Computed values

## alpha-quartz SiO2 (space group P3221), B on Si's site next to a vacancy of O, charge 0, spin 1/2, about C1 symmetry, nucleus: O with 2 Si at 1.61 to 1.62 Å, 1.62 Å from the atom with the most spin, the lower in isotropic coupling's size of 2 such
DD-PBE0 on HSE06 geometries results
a_iso(¹⁷O): -90.8 MHz
anisotropic ¹⁷O hyperfine coupling constant b (A∥ = a + 2b): -7.13 MHz
¹⁷O quadrupolar coupling constant CQ: -5.58 MHz
atomic spin population (Voronoi partitioning): 0.052 electrons